DFT results

tetragonal IrNiSi (P4/nmm), neutral iridium vacancy, 24-atom cell | r2SCAN | average outward movement of the atoms coordinating the defect site -0.024 Å | max. displacement of host atoms 0.104 Å
tetragonal PdNi2Zn3 (P4/mmm), (1 1 0) slab, 7.8 Å film | WC (remark: doubtful) | N(E) within ~0.2 eV of E_F 0.624 states/eV per atom
monoclinic La2Sn5 (P2/m), neutral nitrogen interstitial, 28-atom cell, La-rich | PBEsol | formation energy -0.13 eV
9R lithium metal (R-3m), (0001) slab, 7.4 Å film | HSE06 (remark: doubtful: it includes the strain energy of another functional's geometry) | γ_surf 0.50 J/m²
fergusonite dysprosium niobate | HISS | maximum site-projected spin moment 4.936 μ_B
monoclinic TaWReS6 (Cm), isolated sheet, 2 layers | vdW-DF2 | electron affinity 5.09 eV
orthorhombic Ta4Mo3Ir (Pmmm), hafnium at the tantalum position (next to 4 Ir and 4 Mo), 25% Hf | PBEsol (remark: doubtful: the average over energy may be far from the value at the Fermi level itself, and can even change the other way) | N(E) within ~0.4 eV of E_F 0.607 states/eV per atom
orthorhombic BaMgAuSiGe (C2221) | MS2 (remark: doubtful: it includes the strain energy of another functional's geometry) | formation energy from the elements -0.48 eV atom⁻¹
tetragonal Nb2Ru4LiIn (P4/mmm) | PBEsol | N(E) within ~0.4 eV of E_F 0.763 states/eV per atom | enthalpy of mixing ΔH_mix from the Fm-3m end members NbRu2Li and NbRu2In 31.82 meV atom⁻¹
orthorhombic Co2C (dicobalt carbide) (Pnnm), (0 0 1) slab, 5.7 Å film | PBEsol | γ_surf 3.07 J/m²
cubic Sr4TaTi3O12 (Im-3m), neutral oxygen vacancy (next to 2 Ti), 40-atom cell | PBEsol | N(E) within ~0.4 eV of E_F 0.259 states/eV per atom
hexagonal KYO2 (P63/mmc), neutral oxygen self-interstitial, 32-atom cell | HSE06 | computed widest band gap in the vicinity of the Fermi level 5.467 eV | computed HOMO-LUMO gap 5.467 eV
monoclinic Ta2W3Mo2 (C2/m), scandium at the tantalum position, 12.5% Sc | PBEsol | N(E) within ~0.4 eV of E_F 0.505 states/eV per atom
monoclinic Zr2TiN2 (C2/m) | PET-OMAD-S (machine-learned potential) | formation energy from the elements -1.68 eV atom⁻¹
tetragonal MgLaPd2Ga (I-4m2), germanium at the gallium position, 1 in 5 | PBEsol | N(E) within ~0.4 eV of E_F 0.599 states/eV per atom
orthorhombic Ag2SnTe3 (Cmc21), (1 1 0) slab, 20.2 Å film | GAM | computed minimum direct band gap 0.485 eV
monoclinic K2HOBr (P21/m), (0 1 0) slab, 8.4 Å film | HISS | computed E_gap 5.56 eV
tetragonal Ba2Sr2Pd (P4/mmm), neutral palladium vacancy, 30-atom cell, from the pure elements | SevenNet-l3i5 (machine-learned potential) | formation energy 0.55 eV
hcp Al (P63/mmc), Ge substituting for Al, 3.12% Ge | LDA | N(E) within ~0.4 eV of E_F 0.406 states/eV per atom
MnRhTe (F-43m), (110) surface, 10.7 Å film | WC | WF 4.20 eV
hexagonal Co3Zn (P-6m2), (11-20) slab, 5.0 Å film | PBEsol+DMFT | maximum PM-phase persistent d-shell moment 1.509 μ_B | instantaneous d-shell moment (maximum over sites) 1.838 μ_B | quasiparticle mass renormalisation 3.695
ZrP2O6F2, neutral F vacancy in a sheet, 33-atom cell, from the pure elements | SevenNet-l3i5 (machine-learned potential) | formation energy 4.99 eV
tetragonal SnMoO4 (I41md), (1 1 0) slab, 4.7 Å film | PBEsol (remark: not the ground state) | electron affinity 3.86 eV
monoclinic Al3GaC3 (Pm) | r2SCAN | formation energy from the elements -0.10 eV atom⁻¹